Compound  Symmetry  System  Method  Magnetization M [μ_B/atom]
Bi2Mn3O2Sr2  I4/mmm  AFM, alternating (100) planes  SOGGA11  0.0
AgMnInTe3  Cm  spins parallel  TASK  0.8